## 4H-silicon carbide, defect pair of the Si vacancy and S replacing C (VSi–SC), 4H host, defect charge -1, C1 with pseudo-Cs symmetry
r2SCAN meta-GGA results
average distance between the defect S atom and 3 neighboring Si atoms: 2.173 angstrom
total spin magnetic moment: 1 Bohr magnetons

## diamond cubic silicon in Fd-3m, defect pair of S at a substitutional site and Bi at a substitutional site (SSi–BiSi), q = +1, C3v
RPBE at r2SCAN's lattice results
average S–Si bond length (3 bonds of the defect S, 64-site supercell, single k-point): 2.313 angstrom